First-principles data

Formula & Symmetry & System & Functional & Remark & Result \\
\hline
Pca2₁ HfO₂ with La on 3.12% and V on 3.12% of the cation sites & - & stress-free, one quasi-random Hf30LaVO64 cell & HSE06 & not checked against measurements & theoretical electronic band gap (counting any defect levels) 3.40 eV \\
amorphous oxide with a metal composition of In:Ga:Zn = 1:4:1 & - & O atom (bonded to 1 In, 2 Ga and 1 Zn; 3.52 Å from the defect) at interstitial H (charge +1; as a hydroxyl; nearest metals Ga at 2.4 Å, Ga at 2.4 Å, Ga at 2.8 Å, Zn at 3.0 Å and Ga at 3.1 Å) & r2SCAN & such values missed their lab check; a learned potential made the glass; the sign means little, as η is near 1 & ¹⁷O quadrupole coupling constant (C_Q) 4.00 MHz; asymmetry parameter η of the electric field gradient tensor 0.90 \\
(110)-oriented BaTiO₃/BaZrO₃ perovskite superlattice & - & 2 and 2 cation planes in turn, stress-free & r2SCAN+rVV10 & not checked against measurements & total energy minus the combined energy of 0.5 BaTiO₃ and 0.5 BaZrO₃, each in the perovskite structure 21.2 meV per formula unit \\
initially bare monoclinic HfO2(-111), then modified (O replaced by S: 5.3 per nm²) & - & recoil ejection of HfS3 from the surface, kick along the outward normal to the group HfS3 as a whole with ligands that it shared with its neighbours, which has 3 Hf-O and 5 S-Hf bonds to the surface and whose Hf lies 1.44 Å below the highest atom, 1.31 nm² cell at 0 K, one trajectory after a recoil of 17.5 eV, the departing fragment being the kicked atoms with any ligands that hung on them, less any that have broken away & r2SCAN molecular dynamics & - & force opposing the fragment's departure at 176.72 fs 2.96 eV/Å; force opposing the fragment's departure at 194.71 fs 1.25 eV/Å; force opposing the fragment's departure at 223.99 fs 0.43 eV/Å; force opposing the fragment's departure at 271.9 fs 0.36 eV/Å \\
decomposition of Al(CH₃)₂Cl* to Al(CH₃)₂* + Cl* over Al/Sc-terminated Al₃Sc(111) in the presence of coadsorbed CH₃ (8.6 nm⁻²) & - & 1.16 nm² cell & rev-vdW-DF2 & - & Al-Cl bond length in the transition state (breaking bond) 3.08 Å; ν‡ (magnitude of the imaginary frequency, fixed slab) 38 cm^-1; q_ads(TS), net Bader charge -0.70 e; zero-point energy contribution to the forward activation barrier 0.00 eV \\
a single Al adatom on monolayer WSe2 & - & - & transition-state theory on r2SCAN+rVV10 & this method missed its lab check on barriers; the program warned about an electronic state & adatom hop rate per path along the easy diffusion direction at 25 °C 5.5e+09 s⁻¹; adatom hop rate per path along the easy diffusion direction at 100 °C 2e+10 s⁻¹; adatom hop rate per path along the easy diffusion direction at 250 °C 9.2e+10 s⁻¹ \\
β-Si₃N₄ & - & hafnium substituting for silicon complexed with a nitrogen vacancy defect, charge 0, spin 1/2, on the N site with 3 Si at a mean 1.73 Å, about Cs symmetry, nucleus: N with 3 Si at 1.75 to 1.79 Å and 1 Hf at 2.74 Å, 2.74 Å from the atom with the most spin & HSE06 & - & p-orbital spin population in the atom's PAW sphere 0.038 electrons \\
clean AlN(101̄0) surface after uptake of 13.0 Cl atoms/nm² & - & 0.93 nm² cell & r2SCAN+rVV10 & a rebuilt layer, which a real surface needn't reach & initial-state mean Bader charge of the surface aluminum atoms that go on to bond 1 added Cl 2.46 e; dbb(Al–N), mean over intact back bonds, before modification, surface Al bonded to 1 added Cl 1.843 Å; average backbond length to N after the modification for surface Al bound to 1 of the added Cl (intact backbonds only) 1.877 Å \\
(0001) surface of α-Al₂O₃, hydroxylated with 15.3 bridging OH per nm² & - & reaction O-ZnEt* + H2O → O-Zn(OH)* + C2H6 (co-reactant's ligand exchange; following O-H* + ZnEt2 → O-ZnEt* + C2H6; the grafted Zn is bonded to one O and two OH of the surface), 1.37 nm² cell & rev-vdW-DF2//r2SCAN+rVV10 & not checked against measurements; the reference surface relaxed to a lower form & adsorption energy E_ads of the reactant (negative = exothermic) -0.63 eV; reaction energy from separated reactants to separated products -0.53 eV; ΔE (separated reactants → adsorbed products, before desorption) -0.77 eV; ΔE for desorption of the volatile product 0.24 eV \\
clean GaN(101̄0) under +1.5% biaxial strain & - & reaction NH3(g) → NH2* + H* (dissociative adsorption; NH2 goes to the Ga atom and H to the N atom) at two bonded surface atoms (bare Ga and bare N), 1.35 nm² cell & transition-state theory on RPBE//r2SCAN+rVV10 & r2SCAN+rVV10 missed its lab check on barriers & log10(k/s⁻¹) from the adsorbed state at 700 °C 9.8; log10(k/s⁻¹) from the adsorbed state at 900 °C 10.4; log10(k/s⁻¹) from the adsorbed state at 1100 °C 10.8 \\
B-O bond-breaking reaction of water with the borosilicate glass model B(OH)F-OSi(OH)₃ in aqueous solution (aided by NH₃) & - & 3 further explicit waters, etchant at 1 mol/L, associative path & ωB97M-V/C-PCM//B3LYP-D4 & this method missed its lab check; the change with temperature is unreliable & lg(k/s⁻¹) per bond from Eyring theory at 80 °C and c(etchant) = 1 mol/L 4.3 \\
monoclinic ZrO2 & P21/c & Si on Zr's site next to a vacancy of O, charge -1, spin 1/2, on the O site with 3 Zr at a mean 2.09 Å, about C1 symmetry, nucleus: Zr with 6 O at 2.03 to 2.31 Å and 1 Si at 2.77 Å, 2.77 Å from the atom with the most spin & DD-PBE0 on HSE06 geometries & - & ⁹¹Zr quadrupole coupling constant CQ -31.9 MHz; net spin within the atom's Voronoi cell 0.183 electrons \\
zinc-blende GaAs & - & silicon substituting for gallium complexed with a gallium vacancy defect, charge -1, spin 1/2, about C1 symmetry, nucleus: As with 4 Ga at 2.45 to 2.47 Å, 4.09 Å from the atom with the most spin & r2SCAN on HSE06 geometries & the isotropic part lacks core polarization; in a test radical the isotropic part was over 25% off the all-electron value & Fermi contact hyperfine constant of ⁷⁵As 21.0 MHz; ⁷⁵As anisotropic HFCC (A∥ − A_iso)/2 14.0 MHz \\
charge-compensated Nd-doped tetragonal HfO₂ (P42/nmc) with Nd on 6.25% of cation sites and vacancies on 1.56% of O sites & - & clamped to the polar phase's (111) plane at -2% biaxial strain, in its own lowest orientation, one quasi-random Hf30Nd2O63 cell & r2SCAN+rVV10 & the tetragonal cell is distorted, and is tetragonal only on average & unit-cell volume per cation site 33.18 Å3; average in-plane normal stress, (σ1 + σ2)/2, tension positive -3.6 GPa \\
fluorinated bixbyite In₂O₃(111) with 3.4 F/nm² & - & ligand transfer F* + SOCl2 → Cl* + SOFCl, which hands Cl to a top In atom (originally bonded to 3 O and 3 F), 1.78 nm² cell & ωB97M-V//r2SCAN+rVV10 & not checked against measurements; the reagent may bind far more strongly at the surface's O & E_ads before reaction (negative = bound) -0.98 eV \\
amorphous oxide with a metal composition of In:Ga:Zn = 1:1:4 & - & Zn atom (bonded to 4 O; 2.51 Å from the defect) at an O vacancy holding one H (charge -1; as H on metal; the missing O was bonded to 1 In and 2 Zn; nearest metals Zn at 1.6 Å, Zn at 1.8 Å, In at 1.8 Å, In at 2.8 Å and Zn at 2.8 Å) & HSE06 on r2SCAN geometries & such values missed their lab check; a learned potential made the glass; metals trap two of the electrons, and in HSE06 such forms are almost never as stable as charge +1 & C_Q (e²qQ/h) of ⁶⁷Zn -19.4 MHz \\
bare AlAs(001)-c(4×4) (β structure) & - & reaction Ga(C2H5)3(g) → Ga(C2H5)2* + C2H5* (dissociative adsorption) at the two atoms of one dimer (bare As and bare As), the dimer is the middle one of its block, 1.28 nm² cell & HSE06-D3(BJ)//r2SCAN+rVV10 & not checked against measurements & E_ads before reaction (negative = bound) -1.02 eV; energy of the product at the best site found, relative to the separated reactants -1.97 eV \\
β-PbF₂(111) surface & - & reaction Pb(Me2amd)* + F* + H(Me2amd)(g) → Pb(Me2amd)2* + HF(g) (Me2amd = N,N'-dimethylacetamidinate) at a top Pb atom (originally bonded to 7 F), 1.35 nm² cell & rev-vdW-DF2//r2SCAN+rVV10 & not checked against measurements; may include a rearrangement of the surface & ligand uptake energy (negative = exothermic) 0.70 eV \\
silver at a Σ3 (112)[11̄0] symmetrical tilt grain boundary in face-centered cubic iridium & - & substituting for Ir, 5.52 solute atoms per nm² & LAK + Landauer transport & the same calculation in r2SCAN missed its lab check on pure metals' clean boundaries; may not be converged & ΔRA relative to the clean boundary 0.233 fΩ m²; specific resistance 0.836 fΩ m²; average electron reflection coefficient 62.2 %; G/A (Landauer) 0.7440 ×10¹⁵ S/m² \\
gaseous As(CF3)3 & - & name: tris(trifluoromethyl)arsine & G0W0@ωB97X-D3(BJ)//ωB97X-D3(BJ) & - & EB of occupied level 7 (numbered from the HOMO, degenerate levels grouped) 17.6 eV; EB of occupied level 8 (numbered from the HOMO, degenerate levels grouped) 19.9 eV \\
Cd(CH₂N₅)(H₂O)₅+ + CH₂N₅- = Cd(CH₂N₅)₂(H₂O)₄ + H₂O (aqueous) & - & ligand, in any protonation state: 5-aminotetrazolate & r2SCAN-D4/SMD//B3LYP-D4 with 12 explicit outer waters & the same calculation in ωB97M-V/SMD missed its lab check; the method's mean absolute error on like measurements is 2.9 log units & log₁₀ K_bind (25 °C) 1.3 \\
gaseous SbH2Ph & - & name: dihydrido(phenyl)antimony & G0W0@ωB97X-D3(BJ)//ωB97X-D3(BJ) & - & EB of occupied level 1 (numbered from the HOMO, degenerate levels grouped) 9.3 eV \\
clean Mo(100) surface after addition of 2.5 S/nm² & - & recoil ejection of Mo from the surface, kick along the outward normal to the Mo atom, which has 9 Mo-Mo and 1 Mo-S bonds to the surface and lies 0.98 Å below the highest atom, 0.79 nm² cell at 0 K, one trajectory after a recoil of 7.046 eV & r2SCAN molecular dynamics & - & magnetisation integrated within the Mo's atomic spheres at t = 162.98 fs 4.51 μ_B; magnetisation integrated within the Mo's atomic spheres at t = 209.69 fs 4.54 μ_B; magnetisation integrated within the Mo's atomic spheres at t = 260.65 fs 4.56 μ_B \\
2H-stacked MoS₂ (P63/mmc) in which phosphorus substitutes for 1.56% of the sulfur atoms (impurity density 5.8×10²⁰ cm⁻³) & - & bulk layered crystal, periodic array of neutral dopants, at the undoped r2SCAN+rVV10 lattice & r2SCAN on r2SCAN+rVV10 geometries & the same calculation in HSE06 missed its lab check & spin-orbit-induced change in the Drude effective mass of the dopant-free host with the same number of holes in rigid bands 0.0 % \\
the reaction Al(C2H5)3* → Al(C2H5)2* + C2H5* on Al/Ir-terminated IrAl(110) precovered with 15.6 Ir per nm² & - & 1.02 nm² cell & harmonic transition-state theory on optB88-vdW//rev-vdW-DF2 & the same calculation in rev-vdW-DF2 missed its lab check on clean surfaces' barriers; a bond is so stretched that an adsorbate may be little more than its pieces; an adsorbed state may be short-lived; it may split as it lands; no saddle, as the path falls straight to the products; may be too fast, as any rise to the separated fragments isn't counted & log10 kf(200 °C) in s⁻¹ 11.0; log10 kf(300 °C) in s⁻¹ 11.1; log10 kf(400 °C) in s⁻¹ 11.2 \\
diffusion of the pair of substitutional Cr and a vacancy on Ni sites in bulk CsCl-type NiAl & - & - & r2SCAN & not checked against measurements & diffusion barrier 2.91 eV \\
LaCl3(10-10) & - & top La atom (originally bonded to 8 Cl) carrying 1 Br (the surface has 1 Cl fewer), 1.96 nm² cell & r2SCAN+rVV10 & - & net Bader charge on the La atom 2.13 e; outward displacement of the La atom 0.01 Å; shortest bond length between the La atom and the surface 2.87 Å; remaining surface coordination of the La atom, ligands excluded 7 \\
CaF2 & Fm-3m & Al migration by the interstitial mechanism, path: the lowest for long-range travel, charge +1 & HSE06 & a rival form or path lies close; not checked against measurements & lowest principal component of the activation elastic dipole tensor, transition state minus the orientation average of the ground state (positive if the crystal expands) -3.2 eV; middle principal value of the elastic dipole difference between the transition state and the orientational average of the ground state, positive for expansion -2.9 eV; highest principal value of the activation elastic dipole tensor (saddle point minus orientation-averaged ground state, positive for expansion) 11.1 eV \\
Ge(100)-(2×1), with one SH and one H on each dimer, and every SH on the same side of the row & - & etch step (*Ge)2(*GeH)Ge(SH) + H2O(g) + H2O(g) → (*Ge)(*GeH)Ge(OH)(SH) + *GeH + H2O(g) (H2O breaking the Ge-Ge back bond, with a second H2O as the proton's relay), at a site where one Ge atom starts bonded to S at 2.26, Ge at 2.45, Ge at 2.46, Ge at 2.50 Å, 1.28 nm² cell & rev-vdW-DF2//r2SCAN+rVV10 & r2SCAN+rVV10 missed its lab check on barriers & intrinsic barrier from the adsorbed state 1.94 eV; transition-state energy relative to the separated reactants 1.05 eV; Ea,rev (from the adsorbed products) 0.82 eV \\
Si₃H₈* → SiH₃SiH₂SiH₂* + H* on Si-terminated Mo₃Si(110) with 8.9 Si/nm² preadsorbed & - & 1.35 nm² cell & RPBE//rev-vdW-DF2 & it binds differently on the clean surface & ETS(covered) − ETS(clean), both relative to the gas phase 1.86 eV \\
amorphous indium-zinc oxide (1:5 In:Zn) & - & O atom (bonded to 1 In and 3 Zn; to 2 In and 2 Zn without the defect; 1.85 Å from the defect) at interstitial H (charge -1; as a hydroxyl; nearest metals Zn at 2.3 Å, Zn at 2.5 Å, Zn at 2.5 Å, Zn at 2.5 Å and In at 2.8 Å) & r2SCAN & such values missed their lab check; a learned potential made the glass; it may ionize in a larger cell; metals trap two of the electrons, and in HSE06 such forms are almost never as stable as charge +1; includes a lasting rearrangement of the glass & ¹⁷O quadrupole coupling constant (C_Q) 2.84 MHz; asymmetry parameter η of the electric field gradient tensor 0.16 \\
the reaction Ru(PF3)2* → Ru(PF3)* + PF3* on Ru/Si-terminated CsCl-type RuSi(110) precovered with 6.2 P per nm² & - & 0.97 nm² cell & harmonic transition-state theory on rev-vdW-DF2 & this method missed its lab check on clean surfaces' barriers; the surface itself rearranges; the layer rearranges into a higher form than its reference, and a lower one may exist & log10 kf(200 °C) in s⁻¹ 1.4; log10 kf(300 °C) in s⁻¹ 3.6; log10 kf(400 °C) in s⁻¹ 5.1; log10 of the reverse rate constant in s⁻¹ at 300 °C, per site at unit coverages 5.3 \\